hydrogen-passivated Si0.5Ge0.5(100)-2×1 surface (one H on each dimer atom), surface Si atom (bonded to 3 Ge, and to W of the adsorbate; 0.1 Å below the adsorbate-free surface's top heavy atom) beside the adsorbed product of the step Si-H* + WF6 → Si-WF5* + HF, coverage 0.82 per nm²
functional: PBEsol ΔSCF on r2SCAN+rVV10 geometries
remark: its lab check passed, but had no case like this; one random arrangement of the alloy; the product may have lower forms; less sure, as electrons probably drifted into a level that the hole pulls down
binding energy Eb of the silicon 2p3/2 level with respect to the vacuum level of the surface without adsorbates (calibrated to one measured line): 104.19 eV
Si 2p3/2 relative binding energy (substrate line set to zero): 0.11 eV

bare 2×2 adatom–rest-atom reconstructed (111) face of Si, surface Si atom (bonded to 3 Si, and to Cl of the adsorbate; 1.3 Å below the adsorbate-free surface's top heavy atom) beside reacted AlMe2Cl (split into CH3AlCl (on Si) and CH3 (on Si)), coverage 0.65 per nm²
functional: PBEsol ΔSCF on r2SCAN+rVV10 geometries
remark: its lab check passed, but had no case like this; the real surface's full reconstruction is left out; other products may be lower
binding energy Eb of the silicon 2p3/2 level with respect to the vacuum level of the surface without adsorbates (calibrated to one measured line): 105.18 eV
Si 2p3/2 relative binding energy (substrate line set to zero): 0.95 eV

clean β-Si3N4(0001) surface, surface Si atom (bonded to 3 N, and to Cl of the adsorbate; 0.3 Å below the adsorbate-free surface's top heavy atom) beside reacted SiHCl3 (split into Cl2HSi (on N and Si) and Cl (on Si)), coverage 0.67 per nm²
functional: HSE06 ΔSCF on r2SCAN+rVV10 geometries
remark: its lab check passed, but had no case like this; the surface is metastable, as it has a lower form; other products may be lower
binding energy Eb of the silicon 2p3/2 level with respect to the vacuum level of the surface without adsorbates (calibrated to one measured line): 107.40 eV
Si 2p3/2 relative binding energy (substrate line set to zero): 0.59 eV